Simulation summary

Calculations on β-Si3N4 (space group P63/m, no. 176) ((0001) plane strained biaxially by +2.4%) with MACE-MPA-0+D3(BJ) (machine-learned potential) yield a lowest Γ-point phonon frequency excluding acoustic modes (imaginary reported as negative) of 190.5 cm-1.
With MACE-MPA-0 (machine-learned potential), we obtain for 2H delafossite InCuO2 a lowest Γ-point phonon frequency excluding acoustic modes (imaginary reported as negative) of 32.97 cm-1.
With PBEsol, we obtain for Ga3P2Sb (space group P3m1, no. 156) a lowest Γ-point phonon frequency excluding acoustic modes (imaginary reported as negative) of 49.21 cm-1.
With PET-MAD-S 1.6 (machine-learned potential), we obtain for ordered InAs0.5P0.5 (space group P21/m, no. 11) a lowest Γ-point phonon frequency excluding acoustic modes (imaginary reported as negative) of 40.24 cm-1.
Calculations on ordered Ge0.2Si0.8C (space group P3m1, no. 156) with PET-OMat-S (machine-learned potential) yield a lowest Γ-point phonon frequency excluding acoustic modes (imaginary reported as negative) of 131.1 cm-1.
Calculations on L10 FeNi (6 GPa) with PBEsol yield a lowest Γ-point phonon frequency excluding acoustic modes (imaginary reported as negative) of 221.5 cm-1.
With PET-OMat-S (machine-learned potential), we obtain for MoW2Nb (space group P4mm, no. 99) a lowest Γ-point phonon frequency excluding acoustic modes (imaginary reported as negative) of 126.8 cm-1.
Calculations on Ba2SrTi3O9 (space group P-3m1) with SevenNet-l3i5 (machine-learned potential) yield a lowest Γ-point phonon frequency excluding acoustic modes (imaginary reported as negative) of -202.3 cm-1.
Calculations on AlCuAg (space group Imm2, no. 44) with MACE-MPA-0 (machine-learned potential) yield a lowest Γ-point phonon frequency excluding acoustic modes (imaginary reported as negative) of 123.8 cm-1.
Calculations on TaNbC2 (space group P-6m2) with PBEsol yield a lowest Γ-point phonon frequency excluding acoustic modes (imaginary reported as negative) of 121.4 cm-1.
With r2SCAN, we obtain for ordered Cd0.5Zn0.5Se0.5Te0.5 (space group R3m, no. 160) a lowest Γ-point phonon frequency excluding acoustic modes (imaginary reported as negative) of 39.66 cm-1.
Calculations on hcp Cu with GFN1-xTB (tight binding) yield a lowest Γ-point phonon frequency excluding acoustic modes (imaginary reported as negative) of 63.87 cm-1.